Calculated properties

Crystal & Symmetry & Case & Theory & Remark & in-plane (⊥ c) lattice thermal conductivity at 300 K [W m⁻¹ K⁻¹] & Lattice thermal conductivity along the c axis at 300 K [W m⁻¹ K⁻¹] \\
\hline
4H-SiC & P63mc & Fe on C's site, 4H polytype, quasi-cubic (k) C site, charge +1, 1 unpaired electron, Fe relaxed off the site, like an interstitial beside a vacancy, no free-carrier scattering, 1e20 defects/cm³ & PBEsol (partly with r2SCAN force constants) + T-matrix and Boltzmann transport & the same calculation in r2SCAN missed its lab check on dopants that give free carriers; the defect's scattering is probably a little low; leaves out scattering by the defect's spin or reorientation; may not be converged in the phonon mesh; from a small supercell, whose images affect the defect strongly & 123 & 114 \\